First-principles data

formula; symmetry; case; method; net magnetic moment μ [Bohr magnetons per atom]
CdCo2F6; P-31m; (10-10) facet, 13.4 Å slab; DFT-PBEsol; 0.7
Rh6CoPt2; -; (100) film, with a thickness of about 11 Å, orientation given in the ordered crystal's own axes; DFT-r2SCAN; 0.7